{"formula": "Cu2Al", "sg": "I4/mmm, tetragonal", "case": "same cell size and shape as Ni2Al", "xc": "r2SCAN meta-GGA", "mean nearest-neighbor separation [Å]": 2.440, "average Cu-site bond length (8 nearest neighbors) [Å]": 2.443}
{"formula": "Pt2NiSn", "sg": "P4/mmm, tetragonal", "xc": "DFT (PBEsol)", "remark": "without LO-TO splitting", "highest-frequency Γ mode without LO–TO splitting [cm⁻¹]": 199}